First-principles data

Formula	Space group	Case	Method	Remark	Shortest Rh-Rh distance (among the unstrained crystal's neighbours, at the highest stress) [Å]	Longest Rh-Rh distance (among the unstrained crystal's neighbours, at the highest stress) [Å]
Rh	Fm-3m	under a constant hydrostatic tension of 2 GPa, in tension along [111], other stresses relaxed, stress and strain counted from the hydrostatic state	DFT-r2SCAN	run without spin, though a magnetic state lies lower at the highest stress; past the first instability in r2SCAN	2.62	3.04